Formula & Symmetry & Case & Method & Remark & Result \\
\hline
trimolybdenum silicide & Pm-3n, #223 & S_i defect, another low-energy site, S with 1 Si and 4 Mo neighbors, 1.33 Å from the nearest ideal Si lattice position & RPBE on rescaled r2SCAN geometries & not checked against measurements & relative energy above the r2SCAN lowest-energy site, where S has 1 Si and 4 Mo nearest neighbors and host Si atoms are relaxed off their lattice sites, no ZPE 0.05 eV \\
Si(111), with one OH on each top Si atom & - & ordered monolayer of the silanetriol C18H40O3Si (O-H* + R-Si(OH)3 → O-Si(OH)2R* + H2O, R = octadecyl), 2-molecule cell, 3.91 molecules/nm² & rev-vdW-DF2 & not checked against measurements; the silanes aren't cross-linked & average reaction energy per adsorbate (uncoated surface and gas as reference, negative = favourable) -2.24 eV; grafting energy per unit area from the vapour onto the ungrafted surface (negative = favourable) -8.7 eV/nm² \\
Pbcn-phase Hf0.5Zr0.5O2 with Zn and W substituting 6.25% and 6.25% of the cations, respectively & - & relaxed lattice parameters and positions (zero stress), one Hf14Zr14Zn2W2O64 SQS, no configurational averaging & HSE06 on r2SCAN+rVV10 geometries & not checked against measurements & highest occupied level relative to that of the polar Pca2_1 phase, aligned at the anions -0.06 eV; conduction band edge relative to that of the polar Pca21 phase, with levels aligned at the anions 0.06 eV \\
antipolar Pbca phase of ZrO2 with Sr and Nb substituted on 6.25% and 12.5% of the cation sites, respectively & - & relaxed lattice parameters and positions (zero stress), one Zr26Nb4Sr2O64 SQS, no configurational averaging & LDA & not checked against measurements & ΔE vs. Pca2_1 -11.2 meV per formula unit \\
hydroxylated β-Ga2O3(010) surface with 5.8 terminal and 5.8 bridging OH groups per nm² & - & Ga atom (in C2H6GaO3; bonded to O and C, and to 2 O of the surface) of the adsorbed product of the step O-GaMe2* + O3 → O-GaMe(OOOMe)* (earlier: GaMe3 binds at O-H and loses Me as CH4), θ = 0.73 nm⁻² & r2SCAN+rVV10 & the product may have lower forms & internuclear distance of the gallium-oxygen bond 1.90 Å; internuclear distance of the gallium-carbon bond 1.94 Å; length of the shortest bond from gallium to surface oxygen 1.85 Å; d_max(Ga–O) to the surface 1.93 Å; height h above the top non-H atom of the adsorbate-free slab -0.1 Å \\
MgO & Fm-3m & Hf on Mg's site, charge +1, 1 unpaired electron, no free-carrier scattering, 1e20 defects/cm³ & HSE06 (partly with r2SCAN force constants) + T-matrix and Boltzmann transport & the same calculation in r2SCAN missed its lab check on dopants that give free carriers; leaves out scattering by the defect's spin or reorientation & LTC at 300 K with the defect modelled solely by its mass difference ΔM 42.5 W/mK \\
elementary step CH3NCH* + * → CH3NC* + H* on Mo5Si3(110) with Si termination & - & - & harmonic transition-state theory on RPBE//rev-vdW-DF2 & the barrier may be too low, as DFT didn't follow the whole path; a much lower path may exist & log10 of the forward rate constant in s⁻¹ at 200 °C 6.9; log10 of the forward rate constant in s⁻¹ at 300 °C 8.3; log10 of the forward rate constant in s⁻¹ at 400 °C 9.3; base-10 logarithm of the per-site reverse rate constant in s⁻¹ at 300 °C and unit coverages 7.6 \\
hydroxylated anatase TiO2(001) at a terminal OH coverage of 4.7 nm⁻² & - & F atom (bonded to Mo, and to Ti of the surface; F-Mo 2.06 Å, F-surface Ti 2.07 Å) of intact adsorbed MoF6, θ = 0.78 nm⁻² & r2SCAN ΔSCF on r2SCAN+rVV10 geometries & its lab check passed, but had no case like this; the real surface's full reconstruction is left out; at best metastable, as a reacted form is lower & F 1s core-level binding energy (CLBE, from the surface's pre-adsorption vacuum level, aligned to one measured peak) 690.59 eV \\
β-trisilicon tetranitride & - & (Ti_Si + C_Si) complex, charge +1, spin 1/2, about C1 symmetry, nucleus: C with 3 N at 1.36 to 1.39 Å, part of the defect, 2.6 Å from the atom with the most spin & HSE06 & - & ¹³C isotropic hyperfine parameter a_iso 0.21 MHz; b(¹³C) (where A∥ = a + 2b) 0.85 MHz; N↑ − N↓ in the atom's Voronoi cell -0.001 electrons \\
amorphous gallium zinc oxide with an atomic Ga:Zn ratio of 5:1 & - & O atom (bonded to 2 Ga and 1 Zn; 3.53 Å from the defect) at an O vacancy (charge 0; the missing O was bonded to 3 Ga; nearest metals Ga at 1.2 Å, Ga at 1.7 Å, Ga at 2.6 Å, Ga at 3.1 Å and Ga at 3.1 Å) & LAK on r2SCAN geometries & such values missed their lab check; a learned potential made the glass; includes a lasting rearrangement of the glass & electric quadrupole coupling constant C_Q of the O-17 nucleus 5.04 MHz \\
gas-phase dissociative electron attachment e⁻ + TeCl(NHtBu) → TeCl + NHtBu⁻ & - & - & r2SCAN-D4//ωB97X-D3(BJ) & not checked against measurements & minimum energy thermochemically required for the reaction at 0 K 1.47 eV \\
amorphous indium gallium oxide with an atomic In:Ga ratio of 2:1 & - & O atom (bonded to 2 In and 1 Ga; 2.93 Å from the defect) at an O vacancy holding one H (charge +1; as H on metal; the missing O was bonded to 1 In and 2 Ga; nearest metals Ga at 1.8 Å, Ga at 2.0 Å, In at 2.6 Å, In at 3.3 Å and In at 3.3 Å) & r2SCAN & such values missed their lab check; a learned potential made the glass & electric quadrupole coupling constant C_Q of the O-17 nucleus 6.09 MHz; asymmetry parameter of the nuclear quadrupole interaction 0.63 \\